Computed values

Sc(NH$_{3}$)Br$_{3}$ (P$\bar{1}$, triclinic), mobile holes (h⁺); HSE06 + SOC; thermopower at 600 K for a doping level of 1e+18 cm⁻³ 661 uV/K; thermopower at 600 K for a doping level of 1e+19 cm⁻³ 463 uV/K; thermopower at 600 K for a doping level of 1e+20 cm⁻³ 268 uV/K; thermopower at 600 K for a doping level of 1e+21 cm⁻³ 95 uV/K
Ca10(PO4)6Se (P-3); r2SCAN; average self-force constant of Ca 119 N/m; average self-force constant of P 1021 N/m; average self-force constant of O 327 N/m; average self-force constant of Se 96 N/m
AgCuGa$_{2}$Te$_{2}$Se$_{2}$ (C2, monoclinic), conduction electrons; HSE06 + SOC; thermopower at 900 K for a doping level of 1e+18 cm⁻³ -376 uV/K; thermopower at 900 K for a doping level of 1e+19 cm⁻³ -196 uV/K; thermopower at 900 K for a doping level of 1e+20 cm⁻³ -103 uV/K
Ca$_{3}$P$_{3}$N$_{7}$ (P2/c, monoclinic), at 300 K; r2SCAN; phonon frequency below which 50% of the heat is carried 103 cm^-1; phonon frequency below which 90% of the heat is carried 592 cm^-1
calcium magnesium diphosphate (P$\bar{1}$, triclinic); r2SCAN; static k value 8.2
SrCu4As2 (R-3m); r2SCAN; dν/dP of the highest-wavenumber mode 2.4 cm-1/GPa; mode gamma of the highest-energy phonon 1.01; lowest Grüneisen parameter among modes from 50 cm-1 upward 1.01; B 86 GPa
Cu$_{7}$Ag (P4/mmm, tetragonal); r2SCAN; median phonon energy weighted by contribution to the resistivity at 77 K 15 meV
Li6PS5I (Cc); r2SCAN; convex hull distance ΔE$_{hull}$ 0.0 meV/atom; cohesive energy 3.45 eV/atom; crystallographic density D$_{x}$ 2.28 g/cm3; DFT+SOC formation energy -1.228 eV/atom
CdGaON (Pca2$_{1}$, orthorhombic), mobile holes (h⁺); HSE06 + SOC; thermopower at 600 K for a doping level of 1e+18 cm⁻³ 692 uV/K; thermopower at 600 K for a doping level of 1e+19 cm⁻³ 494 uV/K; thermopower at 600 K for a doping level of 1e+20 cm⁻³ 299 uV/K; thermopower at 600 K for a doping level of 1e+21 cm⁻³ 121 uV/K
TiTa$_{5}$Ir$_{2}$ (P$\bar{4}$m2, tetragonal); r2SCAN; median phonon energy weighted by contribution to the resistivity at 77 K 16 meV
SrIrP (P2$_{1}$3, cubic); HSE06 + SOC; intrinsic Seebeck coefficient at 300 K with DOS scattering -6 uV/K; intrinsic Seebeck coefficient at 600 K with DOS scattering -13 uV/K; intrinsic Seebeck coefficient at 900 K with DOS scattering -19 uV/K
YB$_{2}$C$_{2}$ (P4/mbm, tetragonal); r2SCAN + SOC (remark: The undoped crystal's own electrons and holes change the coefficient by 10 μV/K or more up to 10²¹ per cm³ at 300 K, up to 10²¹ at 600 K and up to 10²¹ at 900 K, and the second set's often at heavier doping and lower temperature too. Those values, of which some even have their sign reversed, hang on the overlap, and on giving electrons and holes the same relaxation time. r2SCAN can close a real gap. HSE06 gives these bands no gap); intrinsic conductivity per unit relaxation time (σ/τ) at T = 300 K 560 ×10¹⁸ per Ω m s; intrinsic conductivity per unit relaxation time (σ/τ) at T = 600 K 550 ×10¹⁸ per Ω m s; intrinsic conductivity per unit relaxation time (σ/τ) at T = 900 K 550 ×10¹⁸ per Ω m s
IrSbS4 (C2/m); r2SCAN and r2SCAN+rVV10; electronic dielectric constant 10.2; ε$_{ionic}$ 3.81; refr. index 3.19; birefringence δ 1.093; sub-gap reflectivity R 0.273; electronic polarisability 22.5 Å³ per formula unit
NbIrS$_{4}$ (Pmn2$_{1}$, orthorhombic), conduction electrons; r2SCAN + SOC (remark: The undoped crystal's own electrons and holes change the coefficient by 10 μV/K or more up to 10¹⁸ per cm³ at 300 K, up to 10¹⁹ at 600 K and up to 10²⁰ at 900 K, and the second set's often at heavier doping and lower temperature too. Those values hang on the gap, and on giving electrons and holes the same relaxation time. r2SCAN usually makes a gap too narrow. HSE06 gives these bands a gap of 0.85 eV); thermopower at 300 K for a doping level of 1e+18 cm⁻³ -613 uV/K; thermopower at 300 K for a doping level of 1e+19 cm⁻³ -428 uV/K; thermopower at 300 K for a doping level of 1e+20 cm⁻³ -234 uV/K; thermopower at 300 K for a doping level of 1e+21 cm⁻³ -62 uV/K
KCuHfS$_{3}$ (Cmcm, orthorhombic); r2SCAN; electronic dielectric constant 6.53; ε$_{ionic}$ 20.9; refr. index 2.56; birefringence δ 0.748; sub-gap reflectivity R 0.191; electronic polarisability 19.8 Å³ per formula unit
PbAs$_{2}$O$_{6}$ (P$\bar{3}$1m, trigonal); r2SCAN; ω$_{max}$ 759 cm^-1; zone-center wavenumber ν$_{LO}$ of the highest longitudinal mode 756 cm^-1; phonon band center 405 cm^-1; Debye temperature from the mean phonon frequency 777 K; maximum phonon gap width Δω$_{max}$ 16 cm^-1; ZPVE 75.3 meV/atom
hexagonal MnPtGa (P63/mmc); r2SCAN; average phonon frequency of the Mn atoms 165 cm^-1; average phonon frequency of the Pt atoms 98 cm^-1; average phonon frequency of the Ga atoms 167 cm^-1
anhydrite-type sodium perchlorate, mobile holes (h⁺); r2SCAN + SOC (remark: The holes are so heavy that they may hop rather than move in bands, which the calculation assumes); thermopower at 300 K for a doping level of 1e+18 cm⁻³ 802 uV/K; thermopower at 300 K for a doping level of 1e+19 cm⁻³ 604 uV/K; thermopower at 300 K for a doping level of 1e+20 cm⁻³ 406 uV/K; thermopower at 300 K for a doping level of 1e+21 cm⁻³ 213 uV/K
RbPt2S3 (R-3m); r2SCAN; max. polar LO freq. 333 cm^-1
MgGaAlO$_{4}$ (P4$_{1}$22, tetragonal), at 600 K; r2SCAN; lattice heat conductivity 12 W/m-K; κ$_{lat}$ without phonon-isotope scattering 12 W/m-K; κ$_{lat}$ (grain size 100 nm) 6.6 W/m-K; lattice component of thermal diffusivity 3.1 mm²/s; volumetric heat capacity at constant volume 3.85 MJ/(m³ K); heat-capacity-weighted mean anharmonic linewidth relative to frequency (%) 2.0
Rb$_{2}$AgVS$_{4}$ (Fddd, orthorhombic), conduction electrons; r2SCAN + SOC (remark: The undoped crystal's own electrons and holes change the coefficient by 10 μV/K or more up to 10¹⁸ per cm³ at 900 K, and the second set's often at heavier doping and lower temperature too. Those values hang on the gap, and on giving electrons and holes the same relaxation time. r2SCAN usually makes a gap too narrow. HSE06 gives these bands a gap of 2.36 eV; The electrons are so heavy that they may hop rather than move in bands, which the calculation assumes); thermopower at 300 K for a doping level of 1e+18 cm⁻³ -701 uV/K; thermopower at 300 K for a doping level of 1e+19 cm⁻³ -503 uV/K; thermopower at 300 K for a doping level of 1e+20 cm⁻³ -308 uV/K; thermopower at 300 K for a doping level of 1e+21 cm⁻³ -139 uV/K
Zr$_{2}$Al$_{4}$C$_{5}$ (R$\bar{3}$m, rhombohedral), at 600 K; r2SCAN; phonon frequency below which 50% of the heat is carried 163 cm^-1; phonon frequency below which 90% of the heat is carried 383 cm^-1
Li2TiF6 (P42/mnm); r2SCAN; single-axis rms displacement u$_{rms}$ (Li, 298 K) 0.128 angstrom; single-axis rms displacement u$_{rms}$ (Ti, 298 K) 0.081 angstrom; single-axis rms displacement u$_{rms}$ (F, 298 K) 0.110 angstrom
InGaSe$_{3}$ (Cmc2$_{1}$, orthorhombic); r2SCAN and r2SCAN+rVV10; static k value 12.2